First-principles data

| Crystal | Case | Theory | Remark | Result |
|---|---|---|---|---|
| fully passivated Si(100)-2×1 with one NH₂ on each dimer atom along one side of the row and one H on each along the other | band of the symmetric N-H stretch of NH2 bonded to Si (4 modes per cell) at the reacting site before the step N-H* + MoO2Cl2 → N-MoO2Cl* + HCl, simulation cell of 1.2 nm² | GGA-PBEsol | - | harmonic band position averaged over modes with intensities as weights 3390 cm^-1 |
| α-cristobalite SiO2(101) with 4.9 single silanols per nm² | band of the Si-O stretch of OH bonded to Si (mixed with the motion of the slab's own bonds; one mode per cell) at the reacting site after the step O-Hf(C5H5)(NMe2)2* → O-HfH(C5H5)(NMe2)* + MeN=CH2 (earlier: HfCp(NMe2)3 binds at O-H and loses NMe2 as HNMe2), 1.6 nm² cell | r2SCAN+rVV10 | such values missed their lab check in r2SCAN+rVV10; the product may have lower forms | harmonic frequency ω 914 cm^-1; harmonic band position after H → D exchange 920 cm^-1 |